DFT results

Compound, System, Functional, Remark, Stable charge state at the VBM of Al₀.₂₅Ga₀.₇₅N [e], "q(E_F = E_CBM), Al₀.₂₅Ga₀.₇₅N [e]"
N dangling bond (backed by two Si and one Ga) near the interface of Si₃N₄ on the polar faces of Al₀.₂₅Ga₀.₇₅N, "1.3 Å into the amorphous Si3N4 from interface 1, the metal face, (0001), of Al0.25Ga0.75N against Si3N4", HSE06, one site in one model; shallow levels aren't counted; the carrier is trapped on other atoms nearby, 1, -1
interstitial H near SiO₂-covered polar faces of Al₀.₂₅Ga₀.₇₅N, "4.8 Å into the Al0.25Ga0.75N from interface 2, the N face, (000-1), of Al0.25Ga0.75N against SiO2, bonded to 1 N at charge +1, bonded to 3 Al at charge -1", TASK, one site in one model; shallow levels aren't counted, 1, -1